DFT results

Q: What does r²SCAN give for cubic Tl4Al3Ge3O12Cl [P-43n, cubic]?
A: The Debye mean of the sound speeds is 2.47 km/s, the highest sound speed in any direction is 4.68 km/s, the lowest sound speed in any direction is 1.95 km/s, the acoustic impedance of a polycrystal is 23.0 MRayl and the least lattice thermal conductivity at 300 K by Cahill's model is 0.65 W/(m K).

Task: estimate the r²SCAN result for trigonal Li2NiO2 (lithium nickel oxide) [P-3m1, trigonal].
Answer: Debye mean of the sound speeds 4.86 km/s, highest sound speed in any direction 8.05 km/s, lowest sound speed in any direction 3.99 km/s, acoustic impedance of a polycrystal 31.6 MRayl and least lattice thermal conductivity at 300 K by Cahill's model 1.63 W/(m K)